DFT results

Q: What does r²SCAN+rVV10 give for Ge3S5Se in R3, #146?
A: The computed lowest direct bandgap is 0.960 eV.

Q: What does PBEsol give for InGaAl2N4 in Amm2, #38?
A: The computed lowest direct bandgap is 1.647 eV.